DFT results

We ran MGGAC on AlPtCoTi in #119 and found that its average DOS within approximately ±0.4 eV of the Fermi level is 0.436 states/eV per atom.
When In2Sc4O in #139 is calculated with r2SCAN+D3(BJ), the average DOS within approximately ±0.4 eV of the Fermi level is 0.539 states/eV per atom.
When Ti replacing Cr in AlB2-type chromium diboride (1/8 substitution) is calculated with LDA, the average DOS within approximately ±0.4 eV of the Fermi level is 0.708 states/eV per atom, the spin polarization around the Fermi energy is 10.37 %, the total magnetic moment per cell is 0.837 μB and the maximum atom-resolved spin moment is 0.559 μB.
When a neutral Al self-interstitial in ordered Zr3In0.25Al0.75 in #123 (supercell size: 32 atoms) is calculated with SOGGA, the average DOS within approximately ±0.4 eV of the Fermi level is 0.903 states/eV per atom.
When Li replacing Ni in Al3Ni2Rh in #123 (1/8 substitution) is calculated with r2SCAN+rVV10, the average DOS within approximately ±0.4 eV of the Fermi level is 0.357 states/eV per atom.
We ran HISS on Zn2Ti3O in #213 and found that its average DOS within approximately ±0.4 eV of the Fermi level is 0.596 states/eV per atom.
When Au replacing Ni in NiZr5Sb3 in #193 (1/4 substitution) is calculated with PBEsol, the average DOS within approximately ±0.4 eV of the Fermi level is 0.639 states/eV per atom.
When Fe4CoPdNi2 in Pm is calculated with PBEsol, the average DOS within approximately ±0.4 eV of the Fermi level is 0.850 states/eV per atom, the spin polarization around the Fermi energy is -54.25 % and the maximum atom-resolved spin moment is 2.801 μB.
When Mn replacing Mg (site 2 of 3) in Mg5Sb in #65 (1/30 substitution) is calculated with HSE12s, the average DOS within approximately ±0.4 eV of the Fermi level is 0.354 states/eV per atom, the spin polarization around the Fermi energy is -0.56 %, the total magnetic moment per cell is 4.334 μB and the maximum atom-resolved spin moment is 4.685 μB.
When Na substituting for Ag in Pd2AgTe4 in Fd-3m (1 in 8) is calculated with r2SCAN+SOC, the average DOS within approximately ±0.4 eV of the Fermi level is 0.573 states/eV per atom.
We ran HSE06 on a neutral missing Ti atom in a sheet of MnTi2Te6 (supercell size: 27 atoms) and found that its average DOS within approximately ±0.4 eV of the Fermi level is 0.302 states/eV per atom, its spin polarization around the Fermi energy is 12.07 %, its total magnetic moment per cell is 8.379 μB and its maximum atom-resolved spin moment is 3.687 μB.
We ran PBEsol on Pd replacing Cu in CuNb4Si in #124 (1/8 substitution) and found that its average DOS within approximately ±0.4 eV of the Fermi level is 0.879 states/eV per atom.
When ZrTiSe3Te in P3m1 is calculated with r2SCAN (remark: doubtful), the average DOS within approximately ±0.4 eV of the Fermi level is 0.245 states/eV per atom.
We ran LDA on a neutral missing Rh atom in Rh3CaO4 in #223 (supercell size: 32 atoms) (remark: doubtful: the average over energy may be far from the value at the Fermi level itself, and can even change the other way) and found that its average DOS within approximately ±0.4 eV of the Fermi level is 0.841 states/eV per atom.
We ran r2SCAN on AlY2MgN in #123 and found that its average DOS within approximately ±0.4 eV of the Fermi level is 0.179 states/eV per atom.
We ran PBEsol on In (indium) in #176 and found that its average DOS within approximately ±0.4 eV of the Fermi level is 0.478 states/eV per atom.